First-principles data

[MACE-MPA-0 (machine-learned potential)] V2RuNiSn2 [I-42d] (remark: without LO-TO splitting): highest phonon wavenumber at q = 0 (without LO–TO splitting) = 252 cm⁻¹
[PET-OMAD-S (machine-learned potential)] Mg3MoN4 [Pmn21] (remark: without LO-TO splitting): highest phonon wavenumber at q = 0 (without LO–TO splitting) = 886 cm⁻¹
[PBEsol] Zn2Ti2C [R-3m, no. 166] (remark: without LO-TO splitting): highest phonon wavenumber at q = 0 (without LO–TO splitting) = 683 cm⁻¹
[PET-OMat-S (machine-learned potential)] SnTa2 [P6_3/mmc, no. 194] (remark: without LO-TO splitting): highest phonon wavenumber at q = 0 (without LO–TO splitting) = 203 cm⁻¹